Calculated properties

CuAl2-type AgIn2 / GGA-PBEsol / wavenumber of the lowest-lying optical phonon at the Brillouin zone centre (negative if imaginary): 51.78 cm⁻¹
Co2Sn3 [#164] / HSE06 hybrid DFT / C33: 219.4 GPa / C44: 63.87 GPa / Voigt-Reuss-Hill Poisson ratio ν_VRH: 0.402 / aggregate compressional wave velocity VP: 4.187 km/s / isotropic aggregate VS: 1.698 km/s / elastic-constant Debye temperature TD: 221.8 K
Rb2SrOsO6 [#225] / SevenNet-l3i5+D3(BJ) (machine-learned potential) (remark: without LO-TO splitting) / ω_max(Γ): 785 cm⁻¹
NbWGe2Si2 [#99] / r2SCAN meta-GGA / DOS within ~0.2 eV of EF: 0.240 states/eV per atom / directionally averaged bare plasma frequency: 3.744 eV / in-plane Drude plasma frequency: 4.338 eV / c-axis Drude plasma frequency: 2.100 eV / directionally averaged resistivity–mean free path product: 22.61 10⁻¹⁶ Ω m² / resistivity–mean free path product in the basal plane: 16.93 10⁻¹⁶ Ω m²
Nb5Hf [#12], on the lattice of Nb5V / PET-OMAD-S (machine-learned potential) / wavenumber of the lowest-lying optical phonon at the Brillouin zone centre (negative if imaginary): 98.68 cm⁻¹
TiNbGa6 [#123] / r2SCAN+rVV10 / DOS within ~0.2 eV of EF: 0.209 states/eV per atom
Rb3AsSe4 [I-43m] / BEEF-vdW / wavenumber of the lowest-lying optical phonon at the Brillouin zone centre (negative if imaginary): 38.71 cm⁻¹
GaAlBSb3 [#44] / LAK / calculated minimum direct band gap: 0.299 eV